| Compound | Symmetry | System | Functional | Remark | Surface energy [J/m2] |
|---|---|---|---|---|---|
| Mn2FePtNi2 intermetallic | P4mm | (110) face, 3.8 Å film | PET-OMat-S (machine-learned potential) | - | 1.89 |
| Y2IrNi intermetallic | Fm-3m | (110) face, 11.9 Å film | r2SCAN meta-GGA | - | 1.30 |
| (001) K5HBr4 surface | I4/mmm | 16.0 Å film | PET-OMat-S+D3(BJ) (machine-learned potential) | - | 0.20 |
| Y4Pd2Ag | R-3m | (10-11) surface, 8.4 Å film | HISS | doubtful: it includes the strain energy of another functional's geometry | 0.87 |